First-principles data

orthorhombic ordered AlP$_{0.25}$Sb$_{0.75}$ in No. 25, Ge$_{P}$ center, (001)-oriented, in-plane biaxial strain of +2%, 1 of 4 sites doped by DFT-PBEsol → lattice parameter along the a axis 4.321 Å, lattice constant b 8.661 Å, c-axis length 5.863 Å, doped-site bond distance d$_{avg}$, averaged over the 4 nearest neighbours 2.503 Å, volume change per atom 0.368 %
hexagonal ScTe in No. 194, Y$_{Sc}$ center, doped with 6.25% yttrium by DFT-r2SCAN → lattice parameter along the a axis 4.148 Å, c-axis length 13.83 Å, doped-site bond distance d$_{avg}$, averaged over the 6 nearest neighbours 3.026 Å, volume change per atom 1.016 %
CoNiSi in F-43m, Ge substituting for Si, 1 in 8 by DFT-PBEsol → lattice parameter along the a axis 5.303 Å, doped-site bond distance d$_{avg}$, averaged over the 4 nearest neighbours 2.334 Å, volume change per atom 0.814 %
trigonal Co$_{2}$NiSi$_{6}$ in No. 164 by DFT-PBEsol → lattice parameter along the a axis 3.772 Å, c-axis length 9.188 Å, volumetric mass density 5.062 g/cc, mean nearest-neighbour distance 2.282 Å, separation of the closest pair of atoms 2.262 Å
ilmenite-type NiTiO$_{3}$, Ga$_{Ni}$ center, site fraction 1/8 by DFT-r2SCAN → lattice parameter along the a axis 5.024 Å, c-axis length 13.73 Å, doped-site bond distance d$_{avg}$, averaged over the 6 nearest neighbours 2.006 Å, volume change per atom 0.015 %
cubic Ta$_{5}$W$_{3}$ in No. 229 by DFT-PBE → lattice parameter along the a axis 6.524 Å, volumetric mass density 17.42 g/cc, mean nearest-neighbour distance 2.825 Å, average nearest-neighbor distance around Ta (CN = 8) 2.825 Å
In2GaP3 in Imm2, Zn substituting for In, 1 in 10 by DFT-r2SCAN → lattice parameter along the a axis 4.022 Å, lattice constant b 12.13 Å, c-axis length 5.750 Å, doped-site bond distance d$_{avg}$, averaged over the 4 nearest neighbours 2.386 Å, volume change per atom -1.821 %
Ta2O5 in Pmmn by DFT-PBEsol → lattice parameter along the a axis 3.845 Å, lattice constant b 13.01 Å, c-axis length 3.863 Å, volumetric mass density 7.595 g/cc, mean nearest-neighbour distance 1.935 Å, separation of the closest pair of atoms 1.903 Å; vs expt.: Ta2O5 (phase not stated): density = 8.2 g/cm³ (given as specific gravity)
ZrGa$_{3}$, (100)-oriented film, slab thickness of about 10 Å by DFT-PBEsol → lattice parameter along the a axis 3.868 Å, lattice constant b 9.036 Å, mean nearest-neighbour distance 2.729 Å, thickness excluding van der Waals radii 7.951 Å
A-type Lu2O3 in P-3m1 by DFT-r2SCAN → lattice parameter along the a axis 3.566 Å, c-axis length 5.757 Å, volumetric mass density 10.42 g/cc, mean nearest-neighbour distance 2.218 Å, average nearest-neighbor distance around Lu (CN = 7) 2.321 Å; vs expt.: Lu2O3 (cubic, Ia-3): density = 9.42 g/cm³ (293 K)
TiVGeSi3 in C222 by DFT-PBEsol → lattice parameter along the a axis 4.705 Å, lattice constant b 8.468 Å, c-axis length 8.141 Å, volumetric mass density 5.236 g/cc, mean nearest-neighbour distance 2.508 Å, average nearest-neighbor distance around V (CN = 10) 2.639 Å
InGaSb2 in Cm, Te substituting for Sb (site 3 of 6), 8.33% Te by DFT-r2SCAN → lattice parameter along the a axis 23.46 Å, lattice constant b 4.528 Å, c-axis length 7.816 Å, doped-site bond distance d$_{avg}$, averaged over the 4 nearest neighbours 2.852 Å, volume change per atom 1.669 %
trigonal Ga$_{3}$Al$_{3}$N$_{5}$P in No. 156, O$_{N}$ center (site 3 of 5), site fraction 1/15 by DFT-r2SCAN → lattice parameter along the a axis 3.268 Å, c-axis length 16.07 Å, doped-site bond distance d$_{avg}$, averaged over the 4 nearest neighbours 2.034 Å, volume change per atom 1.208 %
tetragonal ZrO$_{2}$, Sc$_{Zr}$ center, site fraction 1/8 by DFT-PBE → lattice parameter along the a axis 3.639 Å, c-axis length 5.228 Å, doped-site bond distance d$_{avg}$, averaged over the 4 nearest neighbours 2.100 Å, volume change per atom -0.111 %
monoclinic W$_{6}$Re in No. 12, vanadium substituting for W (next to 2 Re and 6 W), doped with 4.17% vanadium by DFT-r2SCAN → lattice parameter along the a axis 18.08 Å, lattice constant b 4.453 Å, c-axis length 2.734 Å, doped-site bond distance d$_{avg}$, averaged over the 8 nearest neighbours 2.705 Å, volume change per atom -0.636 %
rhombohedral AgAlTe$_{2}$ in No. 160, Pb$_{Al}$ center, site fraction 1/7 by DFT-PBE → lattice parameter along the a axis 4.553 Å, c-axis length 21.91 Å, doped-site bond distance d$_{avg}$, averaged over the 4 nearest neighbours 3.156 Å, volume change per atom 2.146 %